Calculated properties

Compound	Space group	System	Functional	Result	observed
Ta$_{2}$Pd$_{2}$C	P$\bar{3}$m1, no. 164	-	DFT (r2SCAN)	calculated density 13.44 g/cm³; energy relative to the most stable decomposition products 140 meV/atom; cohesive energy per atom 6.80 eV per atom; DOS at the Fermi level 0.83 per eV per atom	-
dicalcium silicate (Ca$_{2}$SiO$_{4}$)	R$\bar{3}$, no. 148	-	DFT (r2SCAN)	calculated density 2.87 g/cm³; energy relative to the most stable decomposition products 82 meV/atom; cohesive energy per atom 6.13 eV per atom	Ca2SiO4 (phase not stated): density 2.97 g/cm³ (293 K, approximate)
MgCdZn$_{2}$Se$_{4}$	I$\bar{4}$, no. 82	-	DFT (r2SCAN)	calculated density 4.84 g/cm³; energy relative to the most stable decomposition products 10 meV/atom; cohesive energy per atom 2.95 eV per atom	-
beta-silicon nitride	-	-	DFT (r2SCAN)	calculated density 3.20 g/cm³; energy relative to the most stable decomposition products -500 meV/atom; cohesive energy per atom 6.02 eV per atom	density 3.2 g/cm³ (ceramic, hot-pressed, >95% Si3N4); Si3N4 (hexagonal): cohesive energy 5.93 eV per atom (atomization energy from thermochemical data at 298 K)
CsK2In2AlSe6	I4cm	-	r²SCAN+rVV10	calculated density 4.53 g/cm³; energy relative to the most stable decomposition products 30 meV/atom; cohesive energy per atom 3.50 eV per atom	-
CrTe3	P-1	-	r²SCAN+D4	calculated density 6.22 g/cm³; energy relative to the most stable decomposition products 32 meV/atom; DOS at the Fermi level 0.14 per eV per atom	-
HfGeSe	I4/mmm, no. 139	-	r²SCAN+rVV10	calculated density 9.78 g/cm³; cohesive energy per atom 5.48 eV per atom; DOS at the Fermi level 0.159 per eV per atom	HfGeSe (tetragonal, P4/nmm): density 9.8 g/cm³ (X-ray density from lattice parameters)
InSbSe	P3m1	-	optB86b-vdW	calculated density 5.62 g/cm³; energy relative to the most stable decomposition products 31 meV/atom	-
Hf5Si3	I4/mcm	-	DFT (r2SCAN)	calculated density 11.15 g/cm³; energy relative to the most stable decomposition products 87 meV/atom; cohesive energy per atom 6.46 eV per atom; DOS at the Fermi level 0.48 per eV per atom	Hf5Si3 (D8_8, P63/mcm): density 10.8 g/cm³ (possibly stabilised by C, N, O or B impurities, X-ray density)
lanthanum oxynitrate (LaO(NO$_{3}$))	R32, no. 155	-	DFT (r2SCAN)	calculated density 4.65 g/cm³; energy relative to the most stable decomposition products 28 meV/atom; cohesive energy per atom 5.15 eV per atom	-
InGaBi$_{2}$	I$\bar{4}$2d, no. 122	-	r²SCAN+rVV10	calculated density 7.23 g/cm³; energy relative to the most stable decomposition products 6 meV/atom; cohesive energy per atom 2.69 eV per atom; DOS at the Fermi level 0.04 per eV per atom	-
ZnMoTeO$_{6}$	P2$_{1}$2$_{1}$2, no. 18	-	DFT (r2SCAN)	calculated density 5.37 g/cm³; energy relative to the most stable decomposition products 4 meV/atom; cohesive energy per atom 4.61 eV per atom	density 5.412 g/cm³ (orthorhombic, from X-ray cell)
Li$_{8}$Ca	I4/mmm, no. 139	-	DFT (r2SCAN)	calculated density 0.74 g/cm³; energy relative to the most stable decomposition products 32 meV/atom; cohesive energy per atom 1.61 eV per atom; DOS at the Fermi level 0.55 per eV per atom	-
Sc$_{2}$O$_{2}$Te	P2$_{1}$/m, no. 11	-	r²SCAN+rVV10	calculated density 4.90 g/cm³; cohesive energy per atom 6.41 eV per atom	-
ZnBeSi2N4	Pc	-	DFT (r2SCAN)	calculated density 4.15 g/cm³; energy relative to the most stable decomposition products 42 meV/atom; cohesive energy per atom 5.36 eV per atom	-
Cd14GeTe16	P-42m	-	r²SCAN+rVV10	calculated density 5.72 g/cm³; energy relative to the most stable decomposition products 7 meV/atom; cohesive energy per atom 2.49 eV per atom	-
CsNb16Si4Te16	P4/m	-	r²SCAN+rVV10	calculated density 5.97 g/cm³; energy relative to the most stable decomposition products 3 meV/atom; cohesive energy per atom 5.31 eV per atom; DOS at the Fermi level 0.12 per eV per atom	-
Ni$_{2}$ZrSn	P6$_{3}$/mmc, no. 194	-	DFT (r2SCAN)	calculated density 8.58 g/cm³; energy relative to the most stable decomposition products 44 meV/atom; cohesive energy per atom 5.09 eV per atom; DOS at the Fermi level 0.76 per eV per atom	Ni2ZrSn (MnCu2Al type (Heusler), Fm-3m): density 8.82 g/cm³ (X-ray density, X-ray powder diffraction)
B2 zirconium cobalt	-	NM calculation	DFT (r2SCAN)	calculated density 7.89 g/cm³; cohesive energy per atom 5.33 eV per atom; DOS at the Fermi level 1.161 per eV per atom	ZrCo (Pm-3m): density 7.7 g/cm³
L21 Cu$_{2}$TiIn	-	-	DFT (r2SCAN)	calculated density 8.08 g/cm³; energy relative to the most stable decomposition products 3 meV/atom; cohesive energy per atom 3.88 eV per atom; DOS at the Fermi level 0.45 per eV per atom	-
Pd2AgAu3	Amm2	-	DFT (r2SCAN)	calculated density 15.22 g/cm³; energy relative to the most stable decomposition products 22 meV/atom; cohesive energy per atom 3.66 eV per atom; DOS at the Fermi level 0.27 per eV per atom	-
Y$_{2}$RhAs$_{2}$	P6$_{3}$/mmc, no. 194	-	DFT (r2SCAN)	calculated density 6.51 g/cm³; energy relative to the most stable decomposition products 92 meV/atom; cohesive energy per atom 5.28 eV per atom; DOS at the Fermi level 0.56 per eV per atom	-
barium ruthenate (BaRuO$_{3}$)	P6$_{3}$/mmc, no. 194	-	DFT (r2SCAN)	calculated density 6.56 g/cm³; energy relative to the most stable decomposition products 30 meV/atom; cohesive energy per atom 5.39 eV per atom	-
HfPd$_{2}$Ag$_{2}$	Cmcm, no. 63	-	DFT-PBEsol	calculated density 12.38 g/cm³; energy relative to the most stable decomposition products 42 meV/atom; DOS at the Fermi level 0.45 per eV per atom	-
LiCdGaS3	Pnnm	-	r²SCAN+rVV10	calculated density 3.73 g/cm³; energy relative to the most stable decomposition products 132 meV/atom; cohesive energy per atom 3.46 eV per atom	-
YCr$_{4}$Ga$_{8}$	I4/mmm, no. 139	-	DFT (r2SCAN)	calculated density 6.74 g/cm³; energy relative to the most stable decomposition products 21 meV/atom; cohesive energy per atom 3.39 eV per atom; DOS at the Fermi level 0.37 per eV per atom	-
Zr$_{8}$C$_{7}$O$_{2}$	P$\bar{3}$m1, no. 164	-	DFT (r2SCAN)	calculated density 6.45 g/cm³; cohesive energy per atom 7.58 eV per atom; DOS at the Fermi level 0.096 per eV per atom	-
MoSiN3H	R3m	-	r²SCAN+rVV10	calculated density 4.85 g/cm³; energy relative to the most stable decomposition products -6 meV/atom; cohesive energy per atom 5.50 eV per atom	-
BaHfSeS2	Pnma	-	DFT (r2SCAN)	calculated density 5.96 g/cm³; energy relative to the most stable decomposition products 24 meV/atom; cohesive energy per atom 5.44 eV per atom	-
Nb$_{3}$Si$_{2}$Se$_{4}$S$_{2}$F$_{6}$	P3, no. 143	-	optB86b-vdW	calculated density 4.28 g/cm³; energy relative to the most stable decomposition products 51 meV/atom; DOS at the Fermi level 0.34 per eV per atom	-
ZnIn$_{6}$Al$_{2}$SnN$_{10}$	P2$_{1}$, no. 4	-	DFT (r2SCAN)	calculated density 6.34 g/cm³; energy relative to the most stable decomposition products 16 meV/atom; cohesive energy per atom 4.10 eV per atom	-
Hf$_{6}$Zr$_{8}$Pd$_{7}$	I4/mmm, no. 139	-	DFT-PBEsol	calculated density 10.51 g/cm³; energy relative to the most stable decomposition products 35 meV/atom; DOS at the Fermi level 0.67 per eV per atom	-